Compound	Space group	System	Method	Result
CdF₆NaRb	P312	+3% shear strain between [11-20] and [0001]	DFT (r2SCAN)	mean distance to the nearest neighbour 2.157 Å; longest distance from F to its first shell of neighbours 2.289 Å
ordered In₀.₂₅Al₀.₇₅N	Amm2	-2.4% uniaxial strain along [100], other dimensions held	DFT (r2SCAN)	mean distance to the nearest neighbour 1.902 Å; shortest distance from Al to its first shell of neighbours 1.843 Å; longest distance from Al to its first shell of neighbours 1.969 Å